With DD-r2SCAN, we obtain for a vacant Al site (Va$_{\mathrm{Al}}$) in zinc-blende aluminum arsenide (spin state with total moment 2 μB for defect charge -1 and 1 μB for defect charge -2) (remark: the spin is unsure; such values missed their lab check) a structural relaxation energy of the q = -1 state from the atomic positions of the q = -2 state of 0.28 eV, a S (q = -1, from the q = -2 geometry) of 18, a ħΩ (charge -1, -1/-2 configuration coordinate) of 15 meV, a structural relaxation energy of the q = -2 state from the atomic positions of the q = -1 state of 0.31 eV, a S (q = -2, from the q = -1 geometry) of 19 and a ħΩ (charge -2, -1/-2 configuration coordinate) of 15 meV. Calculations on C on O's site in HfO2 (space group Pca21) (on the O site with 4 Hf neighbours at a mean 2.18 Å, net spin 0 μB at charge +4 and 1 μB at charge +3, in a metastable form at charge +4) with DD-r2SCAN (remark: it has rearranged away from the named sites; such values missed their lab check) yield a structural relaxation energy of the q = +4 state from the atomic positions of the q = +3 state of 1.56 eV, a S (q = +4, from the q = +3 geometry) of 49, a ħΩ (charge +4, +4/+3 configuration coordinate) of 28 meV, a structural relaxation energy of the q = +3 state from the atomic positions of the q = +4 state of 1.60 eV, a S (q = +3, from the q = +4 geometry) of 44 and a ħΩ (charge +3, +4/+3 configuration coordinate) of 33 meV. With HSE06, we obtain for Na on a lattice site (Na$_{\mathrm{C}}$) in cubic diamond (carbon) (spin state with total moment 1 μB for defect charge -2 and 0 μB for defect charge -3) (remark: an unsure charge correction; such values missed their lab check) a structural relaxation energy of the q = -2 state from the atomic positions of the q = -3 state of 0.11 eV, a S (q = -2, from the q = -3 geometry) of 2.4, a ħΩ (charge -2, -2/-3 configuration coordinate) of 43 meV, a structural relaxation energy of the q = -3 state from the atomic positions of the q = -2 state of 0.11 eV, a S (q = -3, from the q = -2 geometry) of 2.6 and a ħΩ (charge -3, -2/-3 configuration coordinate) of 43 meV. Calculations on a Mn-for-B substitution (Mn$_{\mathrm{B}}$) in c-boron arsenide (spin state with total moment 3 μB for defect charge +1 and 4 μB for defect charge 0) with r²SCAN (remark: may be a broken-symmetry spin state; such values missed their lab check) yield a structural relaxation energy of the q = +1 state from the atomic positions of the q = 0 state of 0.04 eV, a S (q = +1, from the q = 0 geometry) of 3.1, a ħΩ (charge +1, +1/0 configuration coordinate) of 13 meV, a structural relaxation energy of the q = 0 state from the atomic positions of the q = +1 state of 0.06 eV, a S (q = 0, from the q = +1 geometry) of 3.0 and a ħΩ (charge 0, +1/0 configuration coordinate) of 20 meV. With r²SCAN, we obtain for the vacancy-N pair (Va$_{\mathrm{Ga}}$–N$_{\mathrm{O}}$) in β-gallium oxide (space group C2/m) (Ga site: 4-fold O coordination, mean distance 1.84 Å, O site: 3-fold Ga coordination, mean distance 1.87 Å, net moment 2 μB (q = 0) and 1 μB (q = -1)) (remark: one charge is never the lowest (negative U); such values missed their lab check) a structural relaxation energy of the q = 0 state from the atomic positions of the q = -1 state of 1.36 eV, a S (q = 0, from the q = -1 geometry) of 49, a ħΩ (charge 0, 0/-1 configuration coordinate) of 23 meV, a structural relaxation energy of the q = -1 state from the atomic positions of the q = 0 state of 1.51 eV, a S (q = -1, from the q = 0 geometry) of 48 and a ħΩ (charge -1, 0/-1 configuration coordinate) of 27 meV. With r²SCAN, we obtain for an Y-for-Ge substitution (Y$_{\mathrm{Ge}}$) in α-quartz germanium dioxide (spin state with total moment 1 μB for defect charge 0 and 0 μB for defect charge -1) (remark: the same atoms are lower as another defect; such values missed their lab check) a structural relaxation energy of the q = 0 state from the atomic positions of the q = -1 state of 0.60 eV and a structural relaxation energy of the q = -1 state from the atomic positions of the q = 0 state of 1.43 eV. Calculations on a F-for-O substitution (F$_{\mathrm{O}}$) in hexagonal lanthanum oxide (O site type: 6 × La at mean 2.73 Å, spin polarization 1 μB at q = 0 and 0 μB at q = -1, metastable minimum used for q = -1) with HSE06 (remark: such values missed their lab check) yield a structural relaxation energy of the q = 0 state from the atomic positions of the q = -1 state of 0.73 eV, a S (q = 0, from the q = -1 geometry) of 23, a ħΩ (charge 0, 0/-1 configuration coordinate) of 23 meV and a ħΩ (charge -1, 0/-1 configuration coordinate) of 22 meV. With r²SCAN, we obtain for a C-for-S substitution (C$_{\mathrm{S}}$) in 2H-tungsten disulfide (space group P6$_3$/mmc) (spin state with total moment 1 μB for defect charge -1 and 0 μB for defect charge -2) (remark: one charge would lose its carrier to a band; an unsure charge correction; such values missed their lab check) a structural relaxation energy of the q = -1 state from the atomic positions of the q = -2 state of 0.09 eV, a S (q = -1, from the q = -2 geometry) of 4.3, a ħΩ (charge -1, -1/-2 configuration coordinate) of 21 meV, a structural relaxation energy of the q = -2 state from the atomic positions of the q = -1 state of 0.10 eV, a S (q = -2, from the q = -1 geometry) of 4.5 and a ħΩ (charge -2, -1/-2 configuration coordinate) of 23 meV.